Calculated properties

[r²SCAN+D3(BJ)] Sr2TiO3F2 [P4/nmm], (1 0 0) facet, 7.5 Å slab: ionization potential = 5.92 eV
[PBEsol] CsPb2Cl5 [Immm], (1 0 0) facet, 4.3 Å slab: ionization potential = 6.18 eV
[HSE06] K2PbSSe [P21/m], (0 1 0) facet, 10.8 Å slab: ionization potential = 4.36 eV
[r2SCAN] Te2As2Se, atomically thin sheet: ionization potential = 5.04 eV